Calculated properties

Crystal	Case	Method	Remark	Result
gaseous Ru(Si(OH)3)2(C2H5)Cp(CO)	-	ωB97X-D3(BJ)	-	dipole moment 2.76 D
gaseous Cu(OMe)	name: methoxocopper	ωB97M-V without VV10//ωB97X-D3(BJ)	-	dipole moment 4.01 D
gaseous AlC6H16NO, the monomer of Al2(C2H6NO)2(Et)4 (C2H6NO has SMILES NCC[O-])	from the crystal with space group P21/c, 2 formula units per primitive cell	rev-vdW-DF2	-	dipole moment 4.69 D; lowest harmonic wavenumber 39 cm-1
gaseous Mo(SiH3)2Cp(CO)(NO)	-	ωB97X-D3(BJ)	-	dipole moment 4.22 D
gaseous GeCl2	name: germanium dichloride	ωB97M-V without VV10//ωB97X-D3(BJ)	-	dipole moment 2.19 D
isolated neutral B–Lu atom pair	lowest electronic state found, positive if the Lu end is positive	scalar-relativistic r2SCAN	-	dipole moment (0.15 Å apart) -0.02 D; dipole moment (0.2 Å apart) -0.01 D; dipole moment (0.25 Å apart) -0.23 D; dipole moment (0.3 Å apart) -0.15 D; dipole moment (0.35 Å apart) 0.38 D; dipole moment (0.4 Å apart) 0.48 D
gaseous MgO	name: magnesium monoxide	ωB97M-V without VV10//ωB97X-D3(BJ)	spin-contaminated	dipole moment 3.46 D
gaseous Zr(OMe)4(C2H4)	-	PBE0-D3(BJ)	-	dipole moment 0.52 D; HOMO energy -7.44 eV; computed HOMO-LUMO gap 7.20 eV; zero-point energy 569.9 kJ/mol; standard entropy at 298 K 637 J/(mol K); harmonic wavenumber of the strongest infrared band 1216 cm-1
gaseous RuCp	name: (cyclopentadienyl)ruthenium	ωB97M-V without VV10//ωB97X-D3(BJ)	-	dipole moment 1.66 D
isolated neutral Ne–Fe atom pair	lowest electronic state found, positive if the Fe end is positive	scalar-relativistic r2SCAN	-	dipole moment (0.45 Å apart) 0.53 D; dipole moment (0.5 Å apart) -0.08 D; dipole moment (0.6 Å apart) -1.21 D; dipole moment (0.7 Å apart) -2.15 D; dipole moment (0.8 Å apart) -2.80 D; dipole moment (0.9 Å apart) -2.89 D
gaseous InCl2(NCO)	-	PBE0-D3(BJ)	-	dipole moment 1.08 D; HOMO energy -9.00 eV; computed HOMO-LUMO gap 6.18 eV; zero-point energy 40.2 kJ/mol; standard entropy at 298 K 386 J/(mol K); harmonic wavenumber of the strongest infrared band 2330 cm-1
gaseous As(NMe2)2	name: bis(dimethylamido)arsenic	ωB97M-V without VV10//ωB97X-D3(BJ)	-	dipole moment 0.64 D
isolated neutral Sr–Ru atom pair	lowest electronic state found, positive if the Ru end is positive	scalar-relativistic r2SCAN	the basis may hold a barely bound electron too tightly	dipole moment (0.4 Å apart) 1.25 D
gaseous MoH((CH3)3CNH)((CH3)3CN)(N(CH3)2)2	-	ωB97X-D3(BJ)	-	dipole moment 0.81 D
gaseous MoOCl(NEt2)	name: chloro(diethylamido)oxomolybdenum	ωB97M-V without VV10//ωB97X-D3(BJ)	a ground state's spin is unsure	dipole moment 4.36 D
gaseous Ti(NMe2)3(hfac)	hfac: hexafluoroacetylacetonato	PBE0-D3(BJ)	-	dipole moment 1.87 D; HOMO energy -6.26 eV; computed HOMO-LUMO gap 3.65 eV; zero-point energy 822.3 kJ/mol; standard entropy at 298 K 756 J/(mol K); harmonic wavenumber of the strongest infrared band 1239 cm-1
isolated neutral S–Ru atom pair	lowest electronic state found, positive if the Ru end is positive	scalar-relativistic r2SCAN	-	dipole moment (0.6 Å apart) 3.95 D; dipole moment (0.7 Å apart) 4.86 D; dipole moment (0.8 Å apart) 1.65 D; dipole moment (0.9 Å apart) 3.19 D; dipole moment (1 Å apart) 2.50 D; dipole moment (1.1 Å apart) 1.87 D
gaseous TiCl3(hmds)	hmds: bis(trimethylsilyl)amido	PBE0-D3(BJ)	-	dipole moment 4.15 D; HOMO energy -7.81 eV; computed HOMO-LUMO gap 5.05 eV; zero-point energy 614.9 kJ/mol; standard entropy at 298 K 646 J/(mol K); harmonic wavenumber of the strongest infrared band 908 cm-1
gaseous SbI	name: antimony monoiodide	ωB97M-V without VV10//ωB97X-D3(BJ)	-	dipole moment 1.45 D
gaseous SiMe3(OPh)	name: trimethyl(phenoxy)silane	ωB97M-V without VV10//ωB97X-D3(BJ)	-	dipole moment 1.20 D
gaseous Ti(C15H27NSi)(C4H6) (C15H27NSi has SMILES Cc1c(C)c(C)[c-]([Si](C)(C)[N-]C(C)(C)C)c1C, C4H6 has SMILES C=CC=C)	from the crystal with space group P212121, 4 formula units per primitive cell, an ordered model of a disordered crystal	rev-vdW-DF2	-	dipole moment 1.49 D; mean Ti-N bond length 1.995 Å; mean Ti-C bond length 2.313 Å
gaseous [Y(NH2)3]2	-	PBE0-D3(BJ)	-	dipole moment 0.02 D; HOMO energy -6.15 eV; computed HOMO-LUMO gap 5.26 eV; zero-point energy 394.4 kJ/mol; standard entropy at 298 K 499 J/(mol K); harmonic wavenumber of the strongest infrared band 635 cm-1
isolated neutral Sc–Te atom pair	lowest electronic state found, positive if the Te end is positive	scalar-relativistic r2SCAN	-	dipole moment (1.2 Å apart) -1.68 D; dipole moment (1.3 Å apart) -1.73 D; dipole moment (1.4 Å apart) -0.35 D; dipole moment (1.5 Å apart) -1.46 D; dipole moment (1.6 Å apart) -1.86 D; dipole moment (1.8 Å apart) -3.80 D
isolated neutral He–I atom pair	lowest electronic state found, positive if the I end is positive	scalar-relativistic r2SCAN	-	dipole moment (2.4 Å apart) -0.38 D; dipole moment (2.6 Å apart) -0.25 D; dipole moment (2.8 Å apart) -0.16 D; dipole moment (3 Å apart) -0.10 D